Calculated properties

Sc2MgAg (Fm-3m) by r²SCAN => states at the Fermi level per eV per atom of its element (Sc 3d) 1.18, states at the Fermi level per eV per atom of its element (Ag 4d) 0.10
BaPtAs2 (Cmcm) by r²SCAN => states at the Fermi level per eV per atom of its element (Ba 5d) 0.16, states at the Fermi level per eV per atom of its element (Pt 5d) 0.29, states at the Fermi level per eV per atom of its element (As 4s) 0.035, states at the Fermi level per eV per atom of its element (As 4p) 0.33
La3VN5 (I4/mcm) by r²SCAN => states at the Fermi level per eV per atom of its element (La 5d) 0.10, states at the Fermi level per eV per atom of its element (La 4f) 0.063, states at the Fermi level per eV per atom of its element (V 3d) 0.050, states at the Fermi level per eV per atom of its element (N 2p) 0.55
ScAuZn2 (Fm-3m) by r²SCAN => states at the Fermi level per eV per atom of its element (Sc 3d) 0.65, states at the Fermi level per eV per atom of its element (Au 5d) 0.10, states at the Fermi level per eV per atom of its element (Zn 3d) 0.006
MnCo5Ga2 (I4/mmm) by r²SCAN => states at the Fermi level per eV per atom of its element (Mn 3d) 0.27, states at the Fermi level per eV per atom of its element (Co 3d) 0.23, states at the Fermi level per eV per atom of its element (Ga 4s) 0.029, states at the Fermi level per eV per atom of its element (Ga 4p) 0.15
TiMo5Si2 (P-4m2) by r²SCAN => states at the Fermi level per eV per atom of its element (Ti 3d) 0.43, states at the Fermi level per eV per atom of its element (Mo 4d) 0.52, states at the Fermi level per eV per atom of its element (Si 3p) 0.11
YRh5In4 (P4/mmm) by r²SCAN => states at the Fermi level per eV per atom of its element (Y 4d) 0.33, states at the Fermi level per eV per atom of its element (Rh 4d) 0.74, states at the Fermi level per eV per atom of its element (In 5s) 0.024, states at the Fermi level per eV per atom of its element (In 5p) 0.25
La2Au4SnBi (P-3m1) by r²SCAN => states at the Fermi level per eV per atom of its element (Bi 6p) 0.43
delta-TaNi3 by r²SCAN => states at the Fermi level per eV per atom of its element (Ta 5d) 0.54, states at the Fermi level per eV per atom of its element (Ni 3d) 0.48
Sr3Cu2Zn9 (Immm) by r²SCAN => states at the Fermi level per eV per atom of its element (Sr 4d) 0.82, states at the Fermi level per eV per atom of its element (Cu 3d) 0.082, states at the Fermi level per eV per atom of its element (Zn 3d) 0.007
NiPd6Sb (C2/m) by r²SCAN => states at the Fermi level per eV per atom of its element (Ni 3d) 0.62, states at the Fermi level per eV per atom of its element (Pd 4d) 0.29, states at the Fermi level per eV per atom of its element (Sb 5s) 0.062, states at the Fermi level per eV per atom of its element (Sb 5p) 0.33
Cu14AuAs (Amm2) by r²SCAN => states at the Fermi level per eV per atom of its element (Cu 3d) 0.11, states at the Fermi level per eV per atom of its element (Au 5d) 0.10, states at the Fermi level per eV per atom of its element (As 4s) 0.076, states at the Fermi level per eV per atom of its element (As 4p) 0.51
VFe2Rh3 (Cmmm) by r²SCAN => states at the Fermi level per eV per atom of its element (V 3d) 0.96, states at the Fermi level per eV per atom of its element (Fe 3d) 0.67, states at the Fermi level per eV per atom of its element (Rh 4d) 0.41
CoAsTe (Pmn2_1) by r²SCAN => states at the Fermi level per eV per atom of its element (Co 3d) 0.25, states at the Fermi level per eV per atom of its element (As 4s) 0.021, states at the Fermi level per eV per atom of its element (As 4p) 0.079, states at the Fermi level per eV per atom of its element (Te 5s) 0.019, states at the Fermi level per eV per atom of its element (Te 5p) 0.095
CaScGa2 (P4/mmm) by r²SCAN => states at the Fermi level per eV per atom of its element (Ca 3d) 0.33, states at the Fermi level per eV per atom of its element (Sc 3d) 0.73, states at the Fermi level per eV per atom of its element (Ga 4s) 0.043, states at the Fermi level per eV per atom of its element (Ga 4p) 0.35
MnFeGe (Pnma) by r²SCAN => states at the Fermi level per eV per atom of its element (Mn 3d) 0.30, states at the Fermi level per eV per atom of its element (Fe 3d) 0.35, states at the Fermi level per eV per atom of its element (Ge 4s) 0.028, states at the Fermi level per eV per atom of its element (Ge 4p) 0.17
SrIr2CuGa4 (R-3m) by r²SCAN => states at the Fermi level per eV per atom of its element (Sr 4d) 0.46, states at the Fermi level per eV per atom of its element (Ir 5d) 0.79, states at the Fermi level per eV per atom of its element (Cu 3d) 0.13, states at the Fermi level per eV per atom of its element (Ga 4s) 0.052, states at the Fermi level per eV per atom of its element (Ga 4p) 0.35
Eu3IrO7 (Cmcm) by r²SCAN => states at the Fermi level per eV per atom of its element (Eu 5d) 0.047, states at the Fermi level per eV per atom of its element (Eu 4f) 1.38, states at the Fermi level per eV per atom of its element (Ir 5d) 0.83, states at the Fermi level per eV per atom of its element (O 2p) 0.17
Mg3InN (Pm-3m) by r²SCAN => states at the Fermi level per eV per atom of its element (In 5s) 0.050, states at the Fermi level per eV per atom of its element (In 5p) 0.81, states at the Fermi level per eV per atom of its element (N 2p) 0.24
Sr2NiSbO6 (C2/m) by r2SCAN+U => states at the Fermi level per eV per atom of its element (Sr 4d) 0.001, states at the Fermi level per eV per atom of its element (Ni 3d) 0.050, states at the Fermi level per eV per atom of its element (Sb 5s) 0.003, states at the Fermi level per eV per atom of its element (Sb 5p) 0.001, states at the Fermi level per eV per atom of its element (O 2p) 0.025
MgHfIrPt (I-4m2) by r²SCAN => states at the Fermi level per eV per atom of its element (Hf 5d) 0.34, states at the Fermi level per eV per atom of its element (Ir 5d) 0.16, states at the Fermi level per eV per atom of its element (Pt 5d) 0.11
US4I (P-1) by r2SCAN+rVV10 => states at the Fermi level per eV per atom of its element (U 6d) 0.032, states at the Fermi level per eV per atom of its element (U 5f) 0.64, states at the Fermi level per eV per atom of its element (S 3p) 0.051, states at the Fermi level per eV per atom of its element (I 5p) 0.24
La2Ni3PtGe4 (P-4m2) by r²SCAN => states at the Fermi level per eV per atom of its element (La 5d) 0.59, states at the Fermi level per eV per atom of its element (La 4f) 0.083, states at the Fermi level per eV per atom of its element (Ni 3d) 0.60, states at the Fermi level per eV per atom of its element (Pt 5d) 0.43, states at the Fermi level per eV per atom of its element (Ge 4s) 0.041, states at the Fermi level per eV per atom of its element (Ge 4p) 0.33
Y2PdSi (Amm2) by r²SCAN => states at the Fermi level per eV per atom of its element (Y 4d) 0.46, states at the Fermi level per eV per atom of its element (Pd 4d) 0.11, states at the Fermi level per eV per atom of its element (Si 3p) 0.41